DFT results

α-cristobalite SiO₂(101) surface with 4.9 single silanol groups per nm², band of the Hf-O stretch of O bonded to Hf and Si (mixed with the Hf-O stretch of OH bonded to Hf; one mode per cell) at the reacting site after the step Hf-O-H* + SiH(NMe2)3 → Hf-O-SiH(NMe2)2* + HNMe2 (earlier: HfCl4 binds at O-H and loses Cl as HCl, then H2O replaces the grafted group's Cl with OH, releasing HCl (three times)), computational cell 1.6 nm² in area; rev-vdW-DF2 (remark: such values missed their lab check in r2SCAN+rVV10; the product may have lower forms; less sure, as it couples to atoms that were held); ν̃_harm: 543 cm^-1